First-principles data

CuO (space group #131), -1.6% [100] uniaxial strain by WC → density of states within about 0.2 eV of the Fermi level 0.548 states/eV per atom, mean Fermi velocity 2.995 10⁵ m/s, energy relative to the unstrained cell 1.473 meV/atom, uniaxial stress, positive in tension -2.729 GPa
As3BN4 (space group #215) by LAK → density of states within about 0.2 eV of the Fermi level 0.534 states/eV per atom
MgNiCuZn (space group #216), at 5 GPa by DFT (PBEsol) → density of states within about 0.2 eV of the Fermi level 0.398 states/eV per atom, mean Fermi velocity 8.082 10⁵ m/s
SnVS3Se (space group #156) by r2SCAN+D3(BJ) → density of states within about 0.2 eV of the Fermi level 0.292 states/eV per atom, spin polarisation near the Fermi level 43.03 %, largest spin moment on one atom 1.302 μB
TaTiSi2 (space group Pmn21), on the lattice of ZrTiSi2 by DFT (PBEsol) → density of states within about 0.2 eV of the Fermi level 0.555 states/eV per atom
LaCoIn5 (space group #123) by MS1 → density of states within about 0.2 eV of the Fermi level 0.383 states/eV per atom
Cu4ZnAl (space group #12), under biaxial strain of -1.5% in the (100) plane by DFT-LDA → density of states within about 0.2 eV of the Fermi level 0.267 states/eV per atom
Ru4PtAl5 (space group #123), same cell size and shape as Co4PtAl5 by DFT-LDA → density of states within about 0.2 eV of the Fermi level 0.501 states/eV per atom